crystal	space group	method	calculated band gap [eV]
tetragonal BaIn2Al4Se8	P422	r2SCAN+rVV10	0.34